DFT results

formula & symmetry & functional & calculated band-gap energy [eV] \\
\hline
hexagonal intermetallic ZrCuBe & #194 & r2SCAN meta-GGA & 0.00 \\